Simulation summary

crystal; symmetry; method; heat of formation [eV atom⁻¹]
IrGe2; Fm-3m; LAK; -0.22
ZrNiCuAl; F-43m; LDA; -0.53